compound; symmetry; system; theory; result
CaCu5-type LaNi5; P6/mmm; Zn substituting for Ni (6-fold site), 10% Zn; LDA (VWN); "density of states within about 0.4 eV of the Fermi level 1.050 states/eV per atom; net spin moment of the cell 0.000 μB; largest spin moment on one atom 0.000 μB"
orthorhombic Ir2Sb2TaY; No. 31; -; r2SCAN+rVV10; mean electron mass 0.72 electron masses
rhombohedral Al3InN4(11-20); No. 160; 6.4 Å film; r²SCAN; ionization potential 5.49 eV
tetragonal Cu5Ni4; No. 139; Fe dopant on a Ni site (FeNi), 1 in 12; GGA-PBEsol; "density of states within about 0.4 eV of the Fermi level 0.950 states/eV per atom; spin polarisation near the Fermi level -23.91 %; net spin moment of the cell 5.191 μB; largest spin moment on one atom 2.834 μB"
tetragonal O4SnV(110); No. 109; 6.9 Å film; GAM; work function 5.34 eV
tetragonal MgN2Zr(101); No. 141; 16.0 Å film; LDA; electron affinity 3.54 eV
Sc6Pd5In; C2/m; neutral Pd vacancy (site 3 of 3), 24-atom cell; HSE03; density of states within about 0.4 eV of the Fermi level 0.556 states/eV per atom
cubic Br3Ca3P; No. 221; Cu dopant on a Ca site (CuCa), 4.76% Cu; r²SCAN; "lattice constant a 5.865 Å; change in volume per atom -0.007 %"